1. Co5 Nb6 Rh1 (C2/m, No. 12): GGA-PBEsol density of states N(E) averaged over approximately EF ± 0.4 eV 1.089 states/eV per atom
2. Y2Co4GaGe3 (C222), Al substituting for Ge (4-fold site), 1 in 9: GGA-PBEsol density of states N(E) averaged over approximately EF ± 0.4 eV 0.780 states/eV per atom
3. Rb2NaVF6 (Fm-3m), neutral F vacancy, 30-atom cell: HSE density of states N(E) averaged over approximately EF ± 0.4 eV 0.140 states/eV per atom, spin polarization P close to the Fermi level 100 %, M_tot per cell 7 μB, highest spin moment of any atom 2.156 μB
4. Mo2 Se6 V1 (Cm, No. 8), neutral native vanadium interstitial, supercell of 27 atoms: LDA density of states N(E) averaged over approximately EF ± 0.4 eV 0.173 states/eV per atom, spin polarization P close to the Fermi level 47.24 %, M_tot per cell 2.157 μB, highest spin moment of any atom 2.029 μB
5. Ge3 Ni1 Y2 (P6/mmm, No. 191), Zn at the Ni position (Zn_Ni), 1 out of 4: SCAN+rVV10 density of states N(E) averaged over approximately EF ± 0.4 eV 0.355 states/eV per atom
6. Y2RuPt3Ga4 (P-4m2), neutral Ru vacancy, 40-atom cell: GGA-PBEsol density of states N(E) averaged over approximately EF ± 0.4 eV 0.509 states/eV per atom
7. Ca1 Mg1 Sc2 Zn4 (R-3m, No. 166): LDA density of states N(E) averaged over approximately EF ± 0.4 eV 0.561 states/eV per atom
8. Hf1 Nb1 S8 Sn2 (P3m1, No. 156): r2SCAN-L density of states N(E) averaged over approximately EF ± 0.4 eV 0.199 states/eV per atom